Computed values

According to PBEsol on r²SCAN geometries, a primary knock-on nitrogen atom in hexagonal GaN (gallium nitride) (space group #186) (wurtzite structure, bonded to 4 Ga, 192-atom cell at 0 K, kicked along [-0.79 -0.21 1 -0.34], 40° from pointing at a bonded neighbour, on a line that passes 1.2 Å from the Ga atom 1.5 Å ahead, one trajectory after a recoil of 42.8 eV) (remark: not checked against measurements) has a potential energy over the perfect crystal's (at the trajectory's highest frame) of 29.92 eV.
At the r2SCAN level, a primary knock-on boron atom in cubic B1 N1 (space group #216) (bonded to 4 N, 184-atom cell at 0 K, kicked about 3° off [111], 3° from pointing at a bonded neighbour, on a line that passes 0.1 Å from the N atom 1.6 Å ahead, one trajectory after a recoil of 39.1 eV) (remark: not checked against measurements) shows a potential energy over the perfect crystal's (at the trajectory's highest frame) of 29.54 eV.
According to RPBE on r²SCAN geometries, a primary knock-on antimony atom in Sb2 Te3 (tetradymite structure, bonded to 6 Te, 140-atom cell at 0 K, at r2SCAN+rVV10's lattice, kicked along [-0.84 1 -0.16 -0.28], 14° from pointing at a bonded neighbour, on a line that passes 0.8 Å from the Te atom 3.1 Å ahead, one trajectory after a recoil of 10.9 eV) (remark: not checked against measurements) has a potential energy over the perfect crystal's (at the trajectory's highest frame) of 6.65 eV.
At the r²SCAN molecular dynamics level, a primary knock-on indium atom in InGaAs₂ (indium gallium arsenide) (CuAu-ordered zinc blende structure, bonded to 4 As, 144-atom cell at 0 K, kicked along [0.59 -0.24 1], 47° from pointing at a bonded neighbour, on a line that passes 1.1 Å from the As atom 4.7 Å ahead, one trajectory after a recoil of 13.1 eV) shows a potential energy over the perfect crystal's (at 834.42 fs) of 6.58 eV and a potential energy over the perfect crystal's (at 1254.42 fs) of 5.30 eV.
According to HSE06 on r²SCAN geometries, a primary knock-on phosphorus atom in cubic GaP (gallium phosphide) (space group #216) (bonded to 4 Ga, 144-atom cell at 0 K, kicked along [0.17 -1 0.01], 48° from pointing at a bonded neighbour, on a line that passes 1.6 Å from the Ga atom 4.2 Å ahead, one trajectory after a recoil of 17.2 eV) (remark: not checked against measurements) has a potential energy over the perfect crystal's (at the trajectory's highest frame) of 13.16 eV.
According to r²SCAN molecular dynamics, a primary knock-on aluminum atom in hexagonal AlN (aluminum nitride) (space group #186) (wurtzite structure, bonded to 4 N, 192-atom cell at 0 K, kicked about 3° off [10-10], 59° from pointing at a bonded neighbour, on a line that passes 0.5 Å from the N atom 3.6 Å ahead, one trajectory after a recoil of 97.2 eV) has a potential energy over the perfect crystal's (at 3.42 fs) of 5.19 eV, a potential energy over the perfect crystal's (at 4.72 fs) of 8.07 eV, a potential energy over the perfect crystal's (at 7.4 fs) of 16.93 eV, a potential energy over the perfect crystal's (at 10.73 fs) of 39.67 eV, a potential energy over the perfect crystal's (at 16.26 fs) of 26.19 eV and a potential energy over the perfect crystal's (at 24.11 fs) of 40.49 eV.
At the r²SCAN molecular dynamics level, a primary knock-on sulfur atom in WS₂ (tungsten sulfide) (2H polytype, bonded to 3 W, 150-atom cell at 0 K, at r2SCAN+rVV10's lattice, kicked along [-0.18 -0.82 1 0.12], 50° from pointing at a bonded neighbour, on a line that passes 0.8 Å from the W atom 3.9 Å ahead, one trajectory after a recoil of 11.9 eV) shows a potential energy over the perfect crystal's (at 442.15 fs) of 9.01 eV.